DFT results

When the reaction C2H5O* + H2 → EtOH + H* at a full inhibitor layer of ethanol (bound by EtOH + OH* → C2H5O* + H2O; 5.6 per nm²) on Cu2O(100) with 5.6 bridging OH per nm² (a model of copper's native oxide) (1.43 nm² cell, gas at 10 Pa) is calculated with transition-state theory on optB88-vdW//r2SCAN+rVV10 (remark: r2SCAN+rVV10 missed its lab check on layers' densities and losses), the k_B T² d ln k/dT for the reaction from the adsorbed state at 250 °C is 1.25 eV, the decadic logarithm of the rate coefficient in s⁻¹ for reaction out of the adsorbed state at 250 °C is -2.7, the log10 k_r (reverse reaction, k_r in s⁻¹) at 250 °C is 9.3 and the log10 of the probability of reaction per gas-surface collision at 250 °C is -14.5.
We ran r2SCAN on an H atom (neighbours Ga at 1.61 Å (which has 3 O), Zn at 2.19 Å (4 O); nearest O at 2.76 and 2.78 Å) at an O vacancy holding two H (charge +2; as one H on metal and a hydroxyl; the missing O was bonded to 2 In, 1 Ga and 1 Zn; nearest metals Ga at 1.9 Å, Zn at 2.4 Å, In at 2.7 Å, In at 3.0 Å and In at 3.7 Å) in non-crystalline In–Ga–Zn oxide with [In]:[Ga]:[Zn] = 3:2:1 (remark: such values missed their lab check, which had only other elements; a learned potential made the glass) and found that its ²H quadrupole coupling constant C_Q is 0.066 MHz and its asymmetry parameter η of the electric field gradient tensor is 0.09.